Calculated properties

Crystal & Space group & System & Method & Remark & Result \\
\hline
Al$_4$As$_3$P & P$\bar{4}$3m & - & PBEsol & - & hole effective mass (harmonic mean over directions) 0.256 mₑ; Hill-averaged shear modulus G$_H$ 40.92 GPa; Hill-averaged Young's modulus 104.0 GPa; highest zone-center phonon frequency of the computed cell 395.0 cm-1; ΔH$_{mix}$ relative to AlP (F$\bar{4}$3m) and AlAs (F$\bar{4}$3m) 5.043 meV per atom; Poisson's ratio (Voigt–Reuss–Hill average) 0.271 \\
HfPtS$_2$Se$_2$ & Pm & 2D form, 2 layers & r²SCAN & - & hole effective mass (harmonic mean over directions) 0.356 mₑ \\
1T-HfSe$_2$ & P$\bar{3}$m1 & 2D form, 1 layer & PBE+D3(BJ) & doubtful & hole effective mass (harmonic mean over directions) 0.176 mₑ \\
Li$_2$SeS & P6$_3$mc & - & LDA & doubtful: the gap is so narrow that the bands may be inverted & hole effective mass (harmonic mean over directions) 0.613 mₑ \\
Sr$_2$HfZrO$_6$ & I4/m & - & optB88-vdW & - & hole effective mass (harmonic mean over directions) 2.352 mₑ \\
Na$_6$ZnSe$_3$S & P6$_3$mc & - & r²SCAN & - & hole effective mass (harmonic mean over directions) 0.685 mₑ; ΔH$_{mix}$ relative to Na$_6$ZnSe$_4$ (P63mc) and Na$_6$ZnS$_4$ (P63mc) 2.909 meV per atom \\
BaPbSn2O6 & Pmm2 & - & PBE & doubtful & hole effective mass (harmonic mean over directions) 1.280 mₑ \\
YScTa2O8 & P2 & - & PBE & - & hole effective mass (harmonic mean over directions) 1.892 mₑ \\
Sn$_2$GeSiO$_8$ & P2/m & - & PBE & - & hole effective mass (harmonic mean over directions) 1.459 mₑ; Hill-averaged shear modulus G$_H$ 108.9 GPa; Hill-averaged Young's modulus 277.4 GPa; highest zone-center phonon frequency of the computed cell 804.1 cm-1; Poisson's ratio (Voigt–Reuss–Hill average) 0.273; longitudinal acoustic velocity (polycrystalline average) 7.598 km s⁻¹ \\
SnSSe & Pmn2$_1$ & 2D form, 2 layers & PBE+D3(BJ) & - & hole effective mass (harmonic mean over directions) 0.575 mₑ \\
HfZr$_2$N$_4$ & I$\bar{4}$2d & - & PBEsol & doubtful & hole effective mass (harmonic mean over directions) 1.257 mₑ \\
Cd$_3$F$_2$Br$_4$ & I4/mmm & - & PBE & doubtful & hole effective mass (harmonic mean over directions) 1.513 mₑ \\
Sb$_2$S$_3$ & R$\bar{3}$m & - & optB88-vdW & doubtful: the gap is so narrow that the bands may be inverted & hole effective mass (harmonic mean over directions) 0.214 mₑ \\
Hf$_2$SnSiO$_8$ & I$\bar{4}$m2 & - & PBEsol & doubtful & hole effective mass (harmonic mean over directions) 3.810 mₑ \\
PdSeO3 & P21/m & - & optB88-vdW & - & hole effective mass (harmonic mean over directions) 2.116 mₑ \\
CdZn3Se2Te2 & Cmm2 & - & PBE+D3(BJ) & - & hole effective mass (harmonic mean over directions) 0.183 mₑ \\